DFT results

* MoTiW₂Te₈ (space group Pmm2): rev-vdW-DF2 density of states within about 0.4 eV of the Fermi energy 0.481 states/eV per atom